DFT results

AlCo2GaHg2Rh2 (space group P-4m2) by r²SCAN → DOS near EF (about ±0.4 eV) 0.546 states/eV per atom, spin polarization P close to the Fermi level -25.49 %, max. atomic spin moment ms 1.597 μB
BaFe2O6Sr (space group P4/mmm) by AM05 → DOS near EF (about ±0.4 eV) 0.255 states/eV per atom, spin polarization P close to the Fermi level -24.75 %, max. atomic spin moment ms 2.939 μB
CCo2MnSc (space group P2/m), iron substitutional on cobalt, 1 in 12 by HSE → DOS near EF (about ±0.4 eV) 0.197 states/eV per atom, spin polarization P close to the Fermi level 32.63 %, net spin magnetisation per cell 36.81 μB, max. atomic spin moment ms 3.149 μB
BIr6ScY (space group F-43m) by r²SCAN → DOS near EF (about ±0.4 eV) 0.456 states/eV per atom, GH 133.0 GPa, VRH-averaged elastic modulus E 339.5 GPa, excess enthalpy over a mechanical mixture of Fm-3m Sc2Ir6B and Fm-3m Y2Ir6B 12.40 meV/atom, Poisson's ratio (Voigt–Reuss–Hill average) 0.276, longitudinal sound speed in the polycrystalline material 5.158 km s⁻¹
B8Co3Fe5 (space group Cm) by GGA-PBEsol → DOS near EF (about ±0.4 eV) 0.732 states/eV per atom, spin polarization P close to the Fermi level -55.35 %, max. atomic spin moment ms 1.089 μB, excess enthalpy over a mechanical mixture of Pnma FeB and Pnma CoB 18.88 meV/atom
V5W11 (space group P4/mmm) by LDA → DOS near EF (about ±0.4 eV) 0.513 states/eV per atom
Co2IrRh (space group I-4m2) by GGA-PBEsol → DOS near EF (about ±0.4 eV) 1.398 states/eV per atom, spin polarization P close to the Fermi level -9.94 %, max. atomic spin moment ms 1.107 μB
CoIr2Mn (space group P4/mmm), vanadium substitutional on manganese, 1 in 8 by r²SCAN (remark: doubtful: the cells may be in different spin or electronic states, so their differences needn't come from the stated change) → DOS near EF (about ±0.4 eV) 0.882 states/eV per atom, spin polarization P close to the Fermi level 20.68 %, net spin magnetisation per cell 23.69 μB